Simulation summary

CoSi2 (cobalt disilicide) [#225], cobalt-site vacancy (VCo) by r2SCAN + dilute-defect thermodynamics with r2SCAN vibrations (remark: this method missed its lab check on diffusion in compounds; the vibrations may not be converged with the k-points) => log10 of the equilibrium defect concentration per lattice site at 400 °C in the stoichiometric crystal -6.9, log10 of the equilibrium defect concentration per lattice site at 400 °C with 0.2 at.% excess Co -10.8, log10 of the equilibrium defect concentration per lattice site at 400 °C with 0.2 at.% excess Si -4.1
a Si dangling bond (backed by two Si and one Ge) near the interface of SiO2 on Si0.5Ge0.5(001) strained to Si, 0.8 Å into the Si0.5Ge0.5 from interface 2 by HISS (remark: one site in one model; the same calculation in HSE06 failed its lab check on Si and SiC) => U_eff (q = 0) 1.14 eV
Y/Nb co-substituted Pca2₁ HfO2 (Y on 6.25% of cation sites, Nb on 6.25% of cation sites), (001) layer biaxially strained by +2%, one Hf28Y2Nb2O64 quasirandom cell, no configurational averaging by LDA (remark: not checked against measurements) => mean strain-clamped static permittivity, electronic plus ionic 24.4, out-of-plane static relative permittivity of the film, strain-clamped 23.7, ε∞ (mean) 5.24, static dielectric constant along the long a axis at fixed strain 21.4, clamped static relative permittivity along b 28.2, polar-axis (c) static dielectric constant, strain-clamped 23.7
Gd-substituted GaN in the zinc blende structure, with a Gd cation site fraction of 8.33%, 0 GPa, Ga44Gd4N48 quasirandom supercell, single configuration by HSE06 on r2SCAN+rVV10 geometries (remark: not checked against measurements) => total energy difference with respect to the wurtzite phase 29.6 meV per formula unit
(11-24)[1-100] symmetric tilt grain boundary in hcp Ti by PBEsol (remark: the same calculation in r2SCAN missed its lab check; may depend on the cell's size; the boundary is a wide layer) => grain boundary energy 0.410 J/m^2
amorphous porous organosilicate (SiCOH) with a 2:3 molar ratio of methyl groups to silicon (Si27C18O45H54 structural model), reaction Si-O + NH3 → Si-NH2 + H-O of one molecule with one Si-O bond, at a typical Si–O–Si linkage of 137°, breaking bond 1.63 Å, target Si bonded to 4 O, leaving O to 2 Si by PBE0-D3(BJ) on r2SCAN+rVV10 geometries (remark: the glass is a bond-switching model) => theoretical electronic gap of the cell at k = 0 before the gas molecule enters 7.77 eV, theoretical Γ–Γ gap of the periodic cell at the reactant-complex geometry 6.72 eV, theoretical Γ-point band gap of the cell at the transition state 6.56 eV, theoretical Γ–Γ gap of the periodic cell in the product configuration 7.39 eV
clean amorphous InGaZnO4 surface, C atom (in C2H6Ga; bonded to 3 H and Ga; C-Ga 1.97 Å) of reacted GaMe3 (split into C2H6Ga (on O) and CH3 (on Ga)), coverage = 0.86/nm2 by r2SCAN ΔSCF on r2SCAN+rVV10 geometries (remark: its lab check passed, but had no case like this; one small patch, and a learned potential made the glass; other products may be lower) => EB(C 1s) (adsorbate-free surface E_vac = 0, calibrated to one experimental line) 289.90 eV
Si(110):H with a single H on every topmost Si atom, Si atom (in C3H9Si; bonded to 3 C, and to Si of the surface) of the adsorbed product of the step Si-H* + SiMe3(NMe2) → Si-SiMe3* + HNMe2, coverage = 0.80/nm2 by PBEsol ΔSCF on r2SCAN+rVV10 geometries (remark: not checked against measurements; the product may have lower forms) => EB(Si 2p3/2) − EB(Si 2p3/2, Si bonded to N and 3 C in SiMe3(NMe2) gas) -1.26 eV
nickel cluster (n = 2) on a monolayer WSe2 support, adsorbed without reacting with the surface by rev-vdW-DF2 (remark: the same calculation in r2SCAN+rVV10 missed its lab check; an atom lies within the surface; the flat form isn't level) => energy of the heaped or upright form less the flat-lying form 1.01 eV
the reaction Rh(C2H5)(PF3)2* → Rh(PF3)2* + C2H5* on Al/Rh-terminated RhAl(110) by rev-vdW-DF2 (remark: this method puts whole depositions too far uphill) => reaction energy for separately adsorbed reactants and products -0.41 eV
Hf (hafnium) [#194], interstitial cobalt (Co(i)) diffusion by r²SCAN (remark: this method missed its lab check; a lower path may be missing) => E_saddle,max − E_sub 0.76 eV
2D MoS2 (one monolayer thick) after swapping 5.7 S atoms per square nanometre for F, removal of one surface atom as SF4(g), 1.40 nm² slab cell by rev-vdW-DF2//r2SCAN+rVV10 (remark: not checked against measurements; a rebuilt layer, which a real surface needn't reach; an upper bound; its electronic state is in doubt) => E_removal (easiest site found, any ligands from the surface) 12.35 eV
amorphous Si3N4 film surface with NH2 and NH site densities of 4.3 and 4.3 nm⁻², respectively, reaction C6H5S* + H2 → PhSH + H* at a full inhibitor layer of benzenethiol (bound by PhSH + NH2* → C6H5S* + NH3; 3.4 per nm²), A = 1.16 nm², P = 10 Pa by transition-state theory on rev-vdW-DF2//r2SCAN+rVV10 (remark: r2SCAN+rVV10 missed its lab check on layers' densities and losses; its edge-sharing tetrahedra may be unusually reactive; one patch of a glass that a learned potential made; the slab has a lower form) => Arrhenius activation energy referenced to the adsorbed state at 250 °C 2.08 eV, log10(k/s⁻¹) from the adsorbed state at 250 °C -9.6, decadic logarithm of the reverse reaction rate constant, k in s⁻¹, at 250 °C -4.4, Arrhenius activation energy of the gaseous product's desorption step, 250 °C 0.58 eV, log10 of the rate coefficient for desorption of the gaseous product in s⁻¹ at 250 °C 11.2, log10 of the reaction probability per surface collision at 250 °C -22.4
the gas-phase dissociation ZrCl3(Me-amd)⁻ → ZrCl3 + Me-amd⁻, Me-amd: N,N'-dimethylacetamidinato by ωB97M-V//ωB97X-D3(BJ) (remark: not checked against measurements) => 0 K dissociation energy 3.92 eV
gas-phase dissociative ionization e⁻ + Sn(OMe)2 → Sn(OMe) + OCH3⁺ (rearranged) + 2 e⁻ by r2SCAN-D4//ωB97X-D3(BJ) (remark: not checked against measurements) => 0 K thermochemical threshold energy 10.80 eV
baddeleyite-type hafnium oxide, hydrogen-sulfur pair (H(i)–S(O)), charge +3, at a 3-fold site of O, C1 symmetry, atom: the defect's H, with 1 O and 1 Hf as neighbours by r²SCAN => largest eigenvalue of the on-site force-constant matrix (all other atoms held fixed) 43.2 eV/Å², intermediate principal value of the onsite force-constant tensor Φii (all other atoms clamped) 2.96 eV/Å², on-site IFC (softest axis, other atoms fixed) 2.22 eV/Å², harmonic zero-point energy difference (H minus D) 90 meV